First-principles data

When WVC₂ (space group P6̄m2) is calculated with DFT-PBE, the basal-plane ρλ is 14.71 10⁻¹⁶ Ω m² and the product of resistivity and electron mean free path along the c direction is 4.601 10⁻¹⁶ Ω m².
When D022 Ni₃V (pressure: 16 GPa) is calculated with DFT-PBE, the basal-plane ρλ is 11.35 10⁻¹⁶ Ω m² and the product of resistivity and electron mean free path along the c direction is 11.60 10⁻¹⁶ Ω m².
We ran DFT-PBEsol on NbSiC2 (space group R3m) and found that its basal-plane ρλ is 14.91 10⁻¹⁶ Ω m² and its product of resistivity and electron mean free path along the c direction is 12.18 10⁻¹⁶ Ω m².
We ran DFT-PBE on CdAu (space group P6₃/mmc) and found that its basal-plane ρλ is 13.22 10⁻¹⁶ Ω m² and its product of resistivity and electron mean free path along the c direction is 13.34 10⁻¹⁶ Ω m².